Ni2SeBr2 (space group P6_3/mmc, hexagonal) | r2SCAN+rVV10 | calculated minimum vertical gap between the valence and conduction bands: 1.65 eV
Li3SbS4 (space group I-42m, tetragonal), ion: Li, by: vacancy, directions: 1 | a learned potential (on structures that it relaxed and DFT didn't) | lithium vacancy migration energy E_m (machine-learning interatomic potential): 0.36 eV
Ba2CoO3 (space group P4/nmm) | DFT-r2SCAN | net magnetic moment μ: 0.0 μ_B/atom
CsBi2O3I (space group R3m) | DFT-HSE06 | calculated minimum vertical gap between the valence and conduction bands: 4.22 eV
CrTiCl4 (space group C2/c, monoclinic) | r2SCAN+U+rVV10 | V/N: 23 Å3/atom
Mg4TlPb (space group P4/mmm) | DFT-r2SCAN | crystallographic density D_x: 5.37 g/cm^3 | energy of cohesion: 2.06 eV per atom | electronic density of states at the Fermi level N(E_F): 0.297 per eV per atom
Be2(CO3)F2 (space group Cmm2, orthorhombic) | DFT-HSE06 | calculated band-gap energy: 8.1 eV
Rb4Ni3Cl10 (space group I4/mmm) | DFT-r2SCAN | highest magnetic moment on any atom: 1.55 μ_B | volume magnetization μ_0M: 0.00 T | energetic preference for ferromagnetism over the lowest-lying alternative ordering: -177 meV per magnetic atom
Tm2Ir3Cu (space group R-3m, rhombohedral) | DFT-r2SCAN | E_f: -0.8 eV per atom
Si2As2H (space group Pbam, orthorhombic) | DFT-HSE06 | calculated minimum vertical gap between the valence and conduction bands: 2.30 eV
Gd(SeO3)F (space group P2_1/m, monoclinic) | DFT-r2SCAN | highest magnetic moment on any atom: 6.85 μ_B | volume magnetization μ_0M: 0.78 T | energetic preference for ferromagnetism over the lowest-lying alternative ordering: 0.0 meV per magnetic atom
Li2MgI4 (space group I-42m, tetragonal) | r2SCAN+rVV10 | net magnetic moment μ: 0.0 μ_B/atom